Simulation summary

am-InGaZnO4, Zn atom (bonded to 4 O; to 5 O without the defect; 2.42 Å from the defect) at an O vacancy holding one H (charge -1; as H on metal; the missing O was bonded to 1 In, 2 Ga and 1 Zn; nearest metals Ga at 1.8 Å, Ga at 2.1 Å, In at 2.3 Å, Zn at 2.4 Å and In at 3.7 Å) | r²SCAN (remark: such values missed their lab check; a learned potential made the glass; metals trap two of the electrons, and in HSE06 such forms are almost never as stable as charge +1) | ⁶⁷Zn NMR quadrupolar coupling parameter C_Q 20.9 MHz | electric-field-gradient (EFG) asymmetry η 0.38
methylated amorphous SiO2 (a model of SiOCH), with 2.8 Si-CH3 and 1.4 OH per nm², carrying the product of Ru(chd)(CO)3 → Ru(chd)(CO)2* + CO, reaction Ru(chd)(CO)2* + H2 → Ru(chd)(CO)2(H2) (which leaves the surface), 1.45 nm² cell, gas at 10 Pa | transition-state theory on optB88-vdW//r²SCAN+rVV10 (remark: not checked against measurements; one patch of a glass that a learned potential made; the slab may have a lower form) | Arrhenius activation energy for reaction from the adsorbed state (250 °C) 0.36 eV | log10 of the first-order rate constant for reaction of the adsorbed species, in s⁻¹, at 250 °C 8.6 | log10 of the backward rate constant (s⁻¹) at 250 °C 10.2 | base-10 logarithm of the product desorption rate constant in s⁻¹ at 250 °C 12.2 | log10 of the reactive sticking probability at 250 °C -3.3